DFT results

At the PET-OMat-S (machine-learned potential) level, NbZnPt2 in P4/mmm shows a single-crystal elastic constant C44 of 23.32 GPa, a νH of 0.403, a longitudinal sound velocity vl (polycrystalline) of 4.364 km s⁻¹, a transverse acoustic velocity vT in polycrystalline form of 1.761 km s⁻¹ and an elastic Debye temperature θD of 236.4 K.

At the PBEsol level, trigonal ordered In0.75Al0.25As0.5Sb0.5 in P3m1, No. 156 shows a single-crystal elastic constant C44 of 19.07 GPa, a νH of 0.302, an empirically predicted hardness HV of 3.452 GPa, a longitudinal sound velocity vl (polycrystalline) of 3.894 km s⁻¹, a transverse acoustic velocity vT in polycrystalline form of 2.074 km s⁻¹ and an elastic Debye temperature θD of 222.3 K.